Within binary-encounter-Bethe (BEB) theory on G0W0 levels//ωB97X-D3(BJ), gaseous SeH(NEt2) (name: (diethylamido)hydridoselenium) (remark: not checked against measurements) is found to have an electron-impact ionisation rate coefficient for Maxwellian electrons at kT = 2 eV of 6.7e-16 m³/s, an electron-impact ionisation rate coefficient for Maxwellian electrons at kT = 3 eV of 4.8e-15 m³/s, an electron-impact ionisation rate coefficient for Maxwellian electrons at kT = 5 eV of 2.9e-14 m³/s and an electron-impact ionisation rate coefficient for Maxwellian electrons at kT = 10 eV of 1.4e-13 m³/s.
gaseous CdCl2 (name: cadmium dichloride) was studied in binary-encounter-Bethe (BEB) theory on G0W0 levels//ωB97X-D3(BJ) (remark: not checked against measurements), where its electron-impact ionisation rate coefficient for Maxwellian electrons at kT = 2 eV equals 2.1e-16 m³/s, its electron-impact ionisation rate coefficient for Maxwellian electrons at kT = 3 eV equals 2e-15 m³/s, its electron-impact ionisation rate coefficient for Maxwellian electrons at kT = 5 eV equals 1.4e-14 m³/s and its electron-impact ionisation rate coefficient for Maxwellian electrons at kT = 10 eV equals 7.7e-14 m³/s.
gaseous In(O2CH)3 (name: tris(formato)indium) was studied in binary-encounter-Bethe (BEB) theory on G0W0 levels//ωB97X-D3(BJ) (remark: not checked against measurements), where its electron-impact ionisation rate coefficient for Maxwellian electrons at kT = 2 eV equals 1.7e-16 m³/s, its electron-impact ionisation rate coefficient for Maxwellian electrons at kT = 3 eV equals 1.9e-15 m³/s, its electron-impact ionisation rate coefficient for Maxwellian electrons at kT = 5 eV equals 1.6e-14 m³/s and its electron-impact ionisation rate coefficient for Maxwellian electrons at kT = 10 eV equals 9.8e-14 m³/s.
gaseous Cr(CO)4(CNMe) (name: tetracarbonyl(methyl isocyanide)chromium) was studied in binary-encounter-Bethe (BEB) theory on Hartree-Fock orbitals with an ωB97M-V threshold (remark: not checked against measurements; its ionization threshold is unsure), where its electron-impact ionisation rate coefficient for Maxwellian electrons at kT = 2 eV equals 1e-15 m³/s, its electron-impact ionisation rate coefficient for Maxwellian electrons at kT = 3 eV equals 5.1e-15 m³/s, its electron-impact ionisation rate coefficient for Maxwellian electrons at kT = 5 eV equals 2.5e-14 m³/s and its electron-impact ionisation rate coefficient for Maxwellian electrons at kT = 10 eV equals 1.2e-13 m³/s.
Within binary-encounter-Bethe (BEB) theory on G0W0 levels//ωB97X-D3(BJ), gaseous SiHFBr (name: bromofluorosilyl radical) (remark: not checked against measurements) is found to have an electron-impact ionisation rate coefficient for Maxwellian electrons at kT = 2 eV of 2.3e-16 m³/s, an electron-impact ionisation rate coefficient for Maxwellian electrons at kT = 3 eV of 1.9e-15 m³/s, an electron-impact ionisation rate coefficient for Maxwellian electrons at kT = 5 eV of 1.2e-14 m³/s and an electron-impact ionisation rate coefficient for Maxwellian electrons at kT = 10 eV of 6.2e-14 m³/s.
gaseous NiCl2(cod) (name: dichloro(1,5-cyclooctadiene)nickel) was studied in binary-encounter-Bethe (BEB) theory on G0W0 levels//ωB97X-D3(BJ) (remark: not checked against measurements), where its electron-impact ionisation rate coefficient for Maxwellian electrons at kT = 2 eV equals 7.2e-16 m³/s, its electron-impact ionisation rate coefficient for Maxwellian electrons at kT = 3 eV equals 5.9e-15 m³/s, its electron-impact ionisation rate coefficient for Maxwellian electrons at kT = 5 eV equals 3.9e-14 m³/s and its electron-impact ionisation rate coefficient for Maxwellian electrons at kT = 10 eV equals 2e-13 m³/s.
gaseous RhF(CO)3 (name: tricarbonylfluororhodium) was studied in binary-encounter-Bethe (BEB) theory on G0W0 levels//ωB97X-D3(BJ) (remark: not checked against measurements), where its electron-impact ionisation rate coefficient for Maxwellian electrons at kT = 2 eV equals 3.4e-16 m³/s, its electron-impact ionisation rate coefficient for Maxwellian electrons at kT = 3 eV equals 2.7e-15 m³/s, its electron-impact ionisation rate coefficient for Maxwellian electrons at kT = 5 eV equals 1.7e-14 m³/s and its electron-impact ionisation rate coefficient for Maxwellian electrons at kT = 10 eV equals 9.4e-14 m³/s.
Within binary-encounter-Bethe (BEB) theory on G0W0 levels//ωB97X-D3(BJ), gaseous c-C3H6 (name: cyclopropane) (remark: not checked against measurements) is found to have an electron-impact ionisation rate coefficient for Maxwellian electrons at kT = 2 eV of 1.5e-16 m³/s, an electron-impact ionisation rate coefficient for Maxwellian electrons at kT = 3 eV of 1.4e-15 m³/s, an electron-impact ionisation rate coefficient for Maxwellian electrons at kT = 5 eV of 1e-14 m³/s and an electron-impact ionisation rate coefficient for Maxwellian electrons at kT = 10 eV of 5.5e-14 m³/s.
Within binary-encounter-Bethe (BEB) theory on G0W0 levels//ωB97X-D3(BJ), gaseous SiMe(OEt) (name: ethoxo(methyl)silicon) (remark: not checked against measurements) is found to have an electron-impact ionisation rate coefficient for Maxwellian electrons at kT = 2 eV of 5.2e-16 m³/s, an electron-impact ionisation rate coefficient for Maxwellian electrons at kT = 3 eV of 3.6e-15 m³/s, an electron-impact ionisation rate coefficient for Maxwellian electrons at kT = 5 eV of 2.1e-14 m³/s and an electron-impact ionisation rate coefficient for Maxwellian electrons at kT = 10 eV of 1e-13 m³/s.
Within binary-encounter-Bethe (BEB) theory on G0W0 levels//ωB97X-D3(BJ), gaseous MoBr2 (name: molybdenum dibromide) (remark: not checked against measurements) is found to have an electron-impact ionisation rate coefficient for Maxwellian electrons at kT = 2 eV of 6.9e-16 m³/s, an electron-impact ionisation rate coefficient for Maxwellian electrons at kT = 3 eV of 5e-15 m³/s, an electron-impact ionisation rate coefficient for Maxwellian electrons at kT = 5 eV of 2.8e-14 m³/s and an electron-impact ionisation rate coefficient for Maxwellian electrons at kT = 10 eV of 1.3e-13 m³/s.
gaseous OsO2F (name: fluorodioxoosmium) was studied in binary-encounter-Bethe (BEB) theory on G0W0 levels//ωB97X-D3(BJ) (remark: not checked against measurements), where its electron-impact ionisation rate coefficient for Maxwellian electrons at kT = 2 eV equals 1.1e-16 m³/s, its electron-impact ionisation rate coefficient for Maxwellian electrons at kT = 3 eV equals 1.1e-15 m³/s, its electron-impact ionisation rate coefficient for Maxwellian electrons at kT = 5 eV equals 8.2e-15 m³/s and its electron-impact ionisation rate coefficient for Maxwellian electrons at kT = 10 eV equals 4.9e-14 m³/s.
Within binary-encounter-Bethe (BEB) theory on G0W0 levels//ωB97X-D3(BJ), gaseous Ni(O2CH) (name: (formato)nickel) (remark: not checked against measurements) is found to have an electron-impact ionisation rate coefficient for Maxwellian electrons at kT = 2 eV of 3e-16 m³/s, an electron-impact ionisation rate coefficient for Maxwellian electrons at kT = 3 eV of 2.2e-15 m³/s, an electron-impact ionisation rate coefficient for Maxwellian electrons at kT = 5 eV of 1.3e-14 m³/s and an electron-impact ionisation rate coefficient for Maxwellian electrons at kT = 10 eV of 6.3e-14 m³/s.
gaseous CrO (name: chromium monoxide) was studied in binary-encounter-Bethe (BEB) theory on G0W0 levels//ωB97X-D3(BJ) (remark: not checked against measurements), where its electron-impact ionisation rate coefficient for Maxwellian electrons at kT = 2 eV equals 3.7e-16 m³/s, its electron-impact ionisation rate coefficient for Maxwellian electrons at kT = 3 eV equals 2.3e-15 m³/s, its electron-impact ionisation rate coefficient for Maxwellian electrons at kT = 5 eV equals 1.2e-14 m³/s and its electron-impact ionisation rate coefficient for Maxwellian electrons at kT = 10 eV equals 4.9e-14 m³/s.
Within binary-encounter-Bethe (BEB) theory on G0W0 levels//ωB97X-D3(BJ), gaseous HfBr(NMe2) (name: bromo(dimethylamido)hafnium) (remark: not checked against measurements; the spin-orbit correction may lower a closed shell slightly too much) is found to have an electron-impact ionisation rate coefficient for Maxwellian electrons at kT = 2 eV of 2e-15 m³/s, an electron-impact ionisation rate coefficient for Maxwellian electrons at kT = 3 eV of 9.8e-15 m³/s, an electron-impact ionisation rate coefficient for Maxwellian electrons at kT = 5 eV of 4.3e-14 m³/s and an electron-impact ionisation rate coefficient for Maxwellian electrons at kT = 10 eV of 1.7e-13 m³/s.
gaseous Ru(PhEt)(dmbd) (name: (2,3-dimethylbutadiene)(ethylbenzene)ruthenium) was studied in binary-encounter-Bethe (BEB) theory on G0W0 levels//ωB97X-D3(BJ) (remark: not checked against measurements), where its electron-impact ionisation rate coefficient for Maxwellian electrons at kT = 2 eV equals 3.1e-15 m³/s, its electron-impact ionisation rate coefficient for Maxwellian electrons at kT = 3 eV equals 1.7e-14 m³/s, its electron-impact ionisation rate coefficient for Maxwellian electrons at kT = 5 eV equals 8.2e-14 m³/s and its electron-impact ionisation rate coefficient for Maxwellian electrons at kT = 10 eV equals 3.6e-13 m³/s.
gaseous CrO2(NEtMe)2 (name: bis(ethylmethylamido)dioxochromium) was studied in binary-encounter-Bethe (BEB) theory on Hartree-Fock orbitals with an ωB97M-V threshold (remark: not checked against measurements; its ionization threshold is unsure), where its electron-impact ionisation rate coefficient for Maxwellian electrons at kT = 2 eV equals 5.8e-16 m³/s, its electron-impact ionisation rate coefficient for Maxwellian electrons at kT = 3 eV equals 4e-15 m³/s, its electron-impact ionisation rate coefficient for Maxwellian electrons at kT = 5 eV equals 2.6e-14 m³/s and its electron-impact ionisation rate coefficient for Maxwellian electrons at kT = 10 eV equals 1.5e-13 m³/s.
Within binary-encounter-Bethe (BEB) theory on G0W0 levels//ωB97X-D3(BJ), gaseous Ni(iPr-amd) (name: (N,N'-diisopropylacetamidinato)nickel) (remark: not checked against measurements) is found to have an electron-impact ionisation rate coefficient for Maxwellian electrons at kT = 2 eV of 1.5e-15 m³/s, an electron-impact ionisation rate coefficient for Maxwellian electrons at kT = 3 eV of 8.9e-15 m³/s, an electron-impact ionisation rate coefficient for Maxwellian electrons at kT = 5 eV of 4.9e-14 m³/s and an electron-impact ionisation rate coefficient for Maxwellian electrons at kT = 10 eV of 2.3e-13 m³/s.
gaseous Mo(vtms)(CO)4 (name: tetracarbonyl(vinyltrimethylsilane)molybdenum) was studied in binary-encounter-Bethe (BEB) theory on Hartree-Fock orbitals with an ωB97M-V threshold (remark: not checked against measurements; a structure keeps a stray imaginary mode), where its electron-impact ionisation rate coefficient for Maxwellian electrons at kT = 2 eV equals 1.2e-15 m³/s, its electron-impact ionisation rate coefficient for Maxwellian electrons at kT = 3 eV equals 7.3e-15 m³/s, its electron-impact ionisation rate coefficient for Maxwellian electrons at kT = 5 eV equals 4.1e-14 m³/s and its electron-impact ionisation rate coefficient for Maxwellian electrons at kT = 10 eV equals 2e-13 m³/s.
gaseous SnCl3(hfac) (name: trichloro(hexafluoroacetylacetonato)tin) was studied in binary-encounter-Bethe (BEB) theory on Hartree-Fock orbitals with an ωB97M-V threshold (remark: not checked against measurements), where its electron-impact ionisation rate coefficient for Maxwellian electrons at kT = 2 eV equals 2.1e-16 m³/s, its electron-impact ionisation rate coefficient for Maxwellian electrons at kT = 3 eV equals 2.4e-15 m³/s, its electron-impact ionisation rate coefficient for Maxwellian electrons at kT = 5 eV equals 2e-14 m³/s and its electron-impact ionisation rate coefficient for Maxwellian electrons at kT = 10 eV equals 1.3e-13 m³/s.
Within binary-encounter-Bethe (BEB) theory on G0W0 levels//ωB97X-D3(BJ), gaseous WOCl4 (name: tetrachlorooxotungsten) (remark: not checked against measurements) is found to have an electron-impact ionisation rate coefficient for Maxwellian electrons at kT = 2 eV of 2.8e-16 m³/s, an electron-impact ionisation rate coefficient for Maxwellian electrons at kT = 3 eV of 3e-15 m³/s, an electron-impact ionisation rate coefficient for Maxwellian electrons at kT = 5 eV of 2.3e-14 m³/s and an electron-impact ionisation rate coefficient for Maxwellian electrons at kT = 10 eV of 1.3e-13 m³/s.
gaseous Fe(CO)2(NO)2 (name: dicarbonyldinitrosyliron) was studied in binary-encounter-Bethe (BEB) theory on G0W0 levels//ωB97X-D3(BJ) (remark: not checked against measurements; spin-contaminated), where its electron-impact ionisation rate coefficient for Maxwellian electrons at kT = 2 eV equals 4.6e-16 m³/s, its electron-impact ionisation rate coefficient for Maxwellian electrons at kT = 3 eV equals 3e-15 m³/s, its electron-impact ionisation rate coefficient for Maxwellian electrons at kT = 5 eV equals 1.8e-14 m³/s and its electron-impact ionisation rate coefficient for Maxwellian electrons at kT = 10 eV equals 9.3e-14 m³/s.